Calculated properties

- Al2GaFe5 (I4/mmm): r²SCAN (remark: doubtful: it relaxed to a cell whose proportions differ from the given one's by over 8%) density of electronic states g(E) within roughly 0.4 eV on either side of the Fermi level 0.647 states/eV per atom, spin polarization around the Fermi energy -42.41 %, max. atomic spin moment m_s 2.765 μ_B
- PbPdTi (F-43m), Sb substituting for Pb (Sb_Pb), 1 in 8: PBEsol substitution energy -0.7 eV